Simulation summary

Q: What does DD-PBE0 on HSE06 geometries give for a Ru interstitial (Ru_i) in baddeleyite-type hafnium dioxide (charge +3, spin 1/2, about Ci symmetry, nucleus: Ru with 6 O at 1.98 to 2.18 Å and 2 Hf at 2.58 Å, part of the defect and with the most spin) (remark: not checked against measurements)?
A: The ¹⁰¹Ru quadrupole coupling constant C_Q is 187 MHz.